Simulation summary

* H2NiO2 [P-3m1]: rev-vdW-DF2 Hill-averaged shear modulus G_H 41.29 GPa, Young's modulus (Voigt–Reuss–Hill average) 102.3 GPa, single-crystal elastic constant C11 172.5 GPa, single-crystal elastic constant C12 70.66 GPa, single-crystal elastic constant C13 28.79 GPa, single-crystal elastic constant C33 68.06 GPa
* NiVZr2Ge2 [P-4m2]: DFT-PBEsol Hill-averaged shear modulus G_H 77.69 GPa, Young's modulus (Voigt–Reuss–Hill average) 200.0 GPa, single-crystal elastic constant C11 227.9 GPa, single-crystal elastic constant C12 141.5 GPa, single-crystal elastic constant C13 97.50 GPa, single-crystal elastic constant C33 281.8 GPa
* ZrBi3LiNa2S8 [C2/m]: PET-OMat-S (machine-learned potential) Hill-averaged shear modulus G_H 24.97 GPa, Young's modulus (Voigt–Reuss–Hill average) 61.27 GPa, ν_H 0.227, isotropic aggregate V_P 3.909 km s⁻¹, transverse wave speed c_T in a polycrystalline solid 2.324 km s⁻¹, elastic-constant Debye temperature T_D 263.4 K
* ZrY4N5 [I4/m]: PET-OMAD-S (machine-learned potential) Hill-averaged shear modulus G_H 138.5 GPa, Young's modulus (Voigt–Reuss–Hill average) 335.4 GPa, single-crystal elastic constant C11 383.9 GPa, single-crystal elastic constant C12 100.6 GPa, single-crystal elastic constant C13 93.10 GPa, single-crystal elastic constant C33 396.9 GPa
* half-Heusler PbNiTi: PET-OMat-S+D3(BJ) (machine-learned potential) Hill-averaged shear modulus G_H 55.37 GPa, Young's modulus (Voigt–Reuss–Hill average) 144.4 GPa, single-crystal elastic constant C11 207.1 GPa, single-crystal elastic constant C12 80.59 GPa, single-crystal elastic constant C44 50.66 GPa, ν_H 0.304
* ZnLuCsF6 [P312], on the lattice of CsScZnF6: PET-MAD-S 1.6+D3(BJ) (machine-learned potential) Hill-averaged shear modulus G_H 9.29 GPa, Young's modulus (Voigt–Reuss–Hill average) 26.05 GPa, single-crystal elastic constant C11 65.23 GPa, single-crystal elastic constant C12 48.41 GPa, single-crystal elastic constant C13 34.86 GPa, single-crystal elastic constant C33 46.60 GPa
* Pt2BaGe [P63/mmc]: SevenNet-l3i5 (machine-learned potential) Hill-averaged shear modulus G_H 18.96 GPa, Young's modulus (Voigt–Reuss–Hill average) 53.01 GPa, single-crystal elastic constant C11 123.4 GPa, single-crystal elastic constant C12 79.70 GPa, single-crystal elastic constant C13 62.47 GPa, single-crystal elastic constant C33 125.5 GPa
* CrPd12 [Im-3]: PET-OMat-S (machine-learned potential) (remark: not the ground state) Hill-averaged shear modulus G_H 47.12 GPa, Young's modulus (Voigt–Reuss–Hill average) 129.2 GPa, single-crystal elastic constant C11 245.6 GPa, single-crystal elastic constant C12 126.4 GPa, single-crystal elastic constant C44 40.23 GPa, ν_H 0.370
* Mn2CoSn3 [Cmmm]: PET-OMat-S (machine-learned potential) Hill-averaged shear modulus G_H 54.28 GPa, Young's modulus (Voigt–Reuss–Hill average) 132.4 GPa, ν_H 0.220, isotropic aggregate V_P 4.385 km s⁻¹, transverse wave speed c_T in a polycrystalline solid 2.628 km s⁻¹, elastic-constant Debye temperature T_D 327.4 K
* Ba4CuAuBi2 [P4/mmm]: DFT-PBEsol Hill-averaged shear modulus G_H 16.03 GPa, Young's modulus (Voigt–Reuss–Hill average) 41.37 GPa, single-crystal elastic constant C11 53.17 GPa, single-crystal elastic constant C12 25.90 GPa, single-crystal elastic constant C13 19.60 GPa, single-crystal elastic constant C33 59.17 GPa
* Al2MnTa [P4/mmm]: PET-OMat-S (machine-learned potential) Hill-averaged shear modulus G_H 80.99 GPa, Young's modulus (Voigt–Reuss–Hill average) 202.4 GPa, single-crystal elastic constant C11 302.9 GPa, single-crystal elastic constant C12 48.88 GPa, single-crystal elastic constant C13 93.46 GPa, single-crystal elastic constant C33 163.6 GPa
* Mn2IrIn [F-43m]: SevenNet-l3i5 (machine-learned potential) Hill-averaged shear modulus G_H 38.15 GPa, Young's modulus (Voigt–Reuss–Hill average) 104.5 GPa, single-crystal elastic constant C11 155.8 GPa, single-crystal elastic constant C12 122.3 GPa, single-crystal elastic constant C44 65.47 GPa, ν_H 0.369
* SnSrSe2 [P4/mmm]: MACE-MPA-0 (machine-learned potential) Hill-averaged shear modulus G_H 22.15 GPa, Young's modulus (Voigt–Reuss–Hill average) 56.90 GPa, relative energy vs. the Cm polymorph 7.82 meV atom⁻¹, ν_H 0.285, isotropic aggregate V_P 3.789 km s⁻¹, transverse wave speed c_T in a polycrystalline solid 2.079 km s⁻¹
* half-Heusler ZrNiSn [F-43m]: BLYP Hill-averaged shear modulus G_H 64.38 GPa, Young's modulus (Voigt–Reuss–Hill average) 162.2 GPa, single-crystal elastic constant C11 209.4 GPa, single-crystal elastic constant C12 63.96 GPa, single-crystal elastic constant C44 59.35 GPa; vs observed: shear modulus 85 GPa (half-Heusler, isotropic polycrystal, printed as c44, RUS), Young's modulus 187.7 GPa (half-Heusler, polycrystal, RUS)
* CuAg2Co2 [I4mm]: PET-OMat-S (machine-learned potential) Hill-averaged shear modulus G_H 35.94 GPa, Young's modulus (Voigt–Reuss–Hill average) 97.97 GPa, single-crystal elastic constant C11 167.5 GPa, single-crystal elastic constant C12 72.98 GPa, single-crystal elastic constant C13 113.9 GPa, single-crystal elastic constant C33 138.1 GPa
* Fe3Co4Ga [P4/mmm]: MACE-MPA-0 (machine-learned potential) Hill-averaged shear modulus G_H 105.5 GPa, Young's modulus (Voigt–Reuss–Hill average) 270.3 GPa, single-crystal elastic constant C11 377.9 GPa, single-crystal elastic constant C12 77.21 GPa, single-crystal elastic constant C13 163.1 GPa, single-crystal elastic constant C33 285.4 GPa
* Ni9Co2Mn [I4/mmm], I4/mmm order with 67% unlike pairs: MEAM (force field) Hill-averaged shear modulus G_H 86.07 GPa, Young's modulus (Voigt–Reuss–Hill average) 224.3 GPa, ω_max(Γ) of the simulation cell 321.0 cm-1, relative energy E_rel (reference: P4/mmm ordering) 0.968 meV atom⁻¹, ν_H 0.303, isotropic aggregate V_P 5.896 km s⁻¹
* ZnBaNaSb [F-43m]: DFT-r2SCAN Hill-averaged shear modulus G_H 10.48 GPa, Young's modulus (Voigt–Reuss–Hill average) 27.73 GPa, single-crystal elastic constant C11 44.83 GPa, single-crystal elastic constant C12 16.75 GPa, single-crystal elastic constant C44 8.60 GPa
* SnIrFeMo [R3m]: PET-OMat-S (machine-learned potential) Hill-averaged shear modulus G_H 70.10 GPa, Young's modulus (Voigt–Reuss–Hill average) 187.2 GPa, single-crystal elastic constant C11 302.5 GPa, single-crystal elastic constant C12 141.5 GPa, single-crystal elastic constant C13 121.8 GPa, single-crystal elastic constant C33 324.3 GPa
* diyttrium trisulfide [P-3m1]: DFT-r2SCAN Hill-averaged shear modulus G_H 16.64 GPa, Young's modulus (Voigt–Reuss–Hill average) 46.35 GPa, single-crystal elastic constant C11 102.0 GPa, single-crystal elastic constant C12 66.55 GPa, single-crystal elastic constant C13 59.02 GPa
* FeIrNi6 [P4/mmm]: DFT-r2SCAN (remark: doubtful) Hill-averaged shear modulus G_H 93.24 GPa, Young's modulus (Voigt–Reuss–Hill average) 245.6 GPa, single-crystal elastic constant C11 373.0 GPa, single-crystal elastic constant C12 121.2 GPa, single-crystal elastic constant C13 182.4 GPa, single-crystal elastic constant C33 298.0 GPa
* Zn2HgCd2Te5 [R3m], R3m order with 30% unlike pairs: Stillinger-Weber (force field) Hill-averaged shear modulus G_H 18.91 GPa, Young's modulus (Voigt–Reuss–Hill average) 50.06 GPa, single-crystal elastic constant C11 79.66 GPa, single-crystal elastic constant C12 36.13 GPa, single-crystal elastic constant C13 30.92 GPa, single-crystal elastic constant C33 72.00 GPa
* TiAl2BaO6 [R-3]: DFT-PBEsol Hill-averaged shear modulus G_H 55.86 GPa, Young's modulus (Voigt–Reuss–Hill average) 144.7 GPa, single-crystal elastic constant C11 279.0 GPa, single-crystal elastic constant C12 79.99 GPa, single-crystal elastic constant C13 39.62 GPa
* CoMn3V2Ge2 [R3m]: DFT-PBEsol Hill-averaged shear modulus G_H 123.6 GPa, Young's modulus (Voigt–Reuss–Hill average) 318.8 GPa, single-crystal elastic constant C11 420.7 GPa, single-crystal elastic constant C12 173.1 GPa, single-crystal elastic constant C13 164.4 GPa, single-crystal elastic constant C33 429.2 GPa